Computed values

crystal; symmetry; theory; r.m.s. velocity on the Fermi surface [10⁵ m/s]; intermediate plasma frequency ω_p normalized to the smallest ω_p
Na2NiRuAs2; P4/nmm; DFT (r2SCAN); 3.97; 12.4